First-principles data

With ωB97X-D3(BJ), we obtain for gaseous ZrCl3(hmds)⁻ (doublet, anion of: (bis(trimethylsilyl)amido)trichlorozirconium) a ZPVE of 6.335 eV.
With ωB97X-D3(BJ), we obtain for gaseous Hf(OMe)4(PMe3) (name: tetramethoxo(trimethylphosphine)hafnium) a ZPVE of 7.637 eV.